compound; case; theory; remark; shortest bond length O-Al [Å]; longest bond length O-Al [Å]; bond length O-Zr (to the adsorbate) [Å]
bare α-Al2O3(0001); "surface O atom (bonded to 3 Al, and to Zr of the adsorbate; level with the adsorbate-free surface's top heavy atom) beside intact adsorbed ZrCp(NMe2)3, coverage 0.73 per nm²"; r2SCAN+rVV10; "partly dissociated, with a bond stretched by over 18%; at best metastable, as a reacted form is lower"; 1.81; 2.10; 2.11